Task: estimate the harmonic transition-state theory on rev-vdW-DF2 result for the step Ru(p-cymene)(C6H8)* → Ru(cyclo-C(CH(CH₂)(CH₃))CHCHC(CH₃)CHCH)(C6H8)* + H* on Ru(101̄5) + 5.9 NH/nm² (1.69 nm² cell, chd: 1,3-cyclohexadiene, cymene: p-cymene) (remark: this method missed its lab check on clean surfaces' barriers; the layer rearranges into a higher form than its reference, and a lower one may exist; an adsorbate's ring lies on the surface, and has nearly left its metal; an adsorbed state may be short-lived; the search may have missed a lower arrangement of the layer; a lower path, on which other bonds change too, may exist; may be too fast, as any rise to the separated fragments isn't counted).
Answer: decadic logarithm of the forward rate coefficient in s⁻¹ at 200 °C 3.6, decadic logarithm of the forward rate coefficient in s⁻¹ at 300 °C 5.1 and decadic logarithm of the forward rate coefficient in s⁻¹ at 400 °C 6.2

Q: What does harmonic transition-state theory on rev-vdW-DF2 give for the dissociation of Ir(CH₂CHCH₂)(CO)₃* into Ir(CO)₃* and CH₂CHCH₂* on the Ir(211) surface precovered with CH₂CHCH₂ at 2.2 nm⁻² (A = 1.82 nm²) (remark: this method missed its lab check on clean surfaces' barriers; it may split as it lands; only an estimate, as no saddle converged; may be too fast, as any rise to the separated fragments isn't counted)?
A: The decadic logarithm of the forward rate coefficient in s⁻¹ at 200 °C is 7.8, the decadic logarithm of the forward rate coefficient in s⁻¹ at 300 °C is 8.7 and the decadic logarithm of the forward rate coefficient in s⁻¹ at 400 °C is 9.3.

Q: What does harmonic transition-state theory on r2SCAN+rVV10//rev-vdW-DF2 give for the reaction Rh(acac)(cod)* → Rh(cod)* + acac* on Rh(211) precovered with 11.2 H per nm² (1.78 nm² cell, acac: acetylacetonate, cod: 1,5-cyclooctadiene) (remark: the same calculation in rev-vdW-DF2 missed its lab check on clean surfaces' barriers; only an estimate, as no saddle converged; the slab's lower magnetic state isn't used; may be too fast, as any rise to the separated fragments isn't counted)?
A: The decadic logarithm of the forward rate coefficient in s⁻¹ at 200 °C is 8.0, the decadic logarithm of the forward rate coefficient in s⁻¹ at 300 °C is 9.1 and the decadic logarithm of the forward rate coefficient in s⁻¹ at 400 °C is 9.8.

Task: estimate the harmonic transition-state theory on r2SCAN+rVV10//rev-vdW-DF2 result for the reaction Mo(acac)3* → Mo(CH3C(O)CC(CH3)O)(acac)2* + H* on Mo(110) precovered with 4.6 CH3 per nm² (1.75 nm² cell, acac: acetylacetonate) (remark: the same calculation in rev-vdW-DF2 missed its lab check on clean surfaces' barriers; may be too fast, as any rise to the separated fragments isn't counted).
Answer: decadic logarithm of the forward rate coefficient in s⁻¹ at 200 °C 7.6, decadic logarithm of the forward rate coefficient in s⁻¹ at 300 °C 8.6 and decadic logarithm of the forward rate coefficient in s⁻¹ at 400 °C 9.3